DFT results

When Sn5Sb4Te (Immm) is calculated with r²SCAN+rVV10, the imaginary part of the interband dielectric function at 3 eV is 7.5 and the imaginary part of the interband dielectric function at 5 eV is 2.7.
When Mn2PtTe6 (P-31m) is calculated with r²SCAN+rVV10, the Mn-3d N(E_F) per eV per Mn atom is 0.26, the Pt-5d N(E_F) per eV per Pt atom is 0.15, the Te-5s N(E_F) per eV per Te atom is 0.014 and the Te-5p N(E_F) per eV per Te atom is 0.42.